When an O atom (bonded to 1 Ga and 2 Zn at 1.81 to 1.95 Å) in low-density amorphous InGaZnO4 (5.24 g/cm³) (no defects, quench #5) is calculated with LAK on r2SCAN geometries (remark: such values missed their lab check; a learned potential made the glass; the sign means little, as η is near 1), the ¹⁷O C_Q is 3.85 MHz.